Computed values

Crystal, Symmetry, System, Method, Substitutional energy [eV]
orthorhombic CSiV3, Cmcm, "N substitutional on C, 1 in 6", DFT (PBEsol), -1.48